Ni3Fe4 [P-1, No. 2] | r²SCAN+rVV10 | magnetization M 1.90 μB/atom
MnPt2Cu5 [Pbam] | r2SCAN | magnetization M 0.00 μB/atom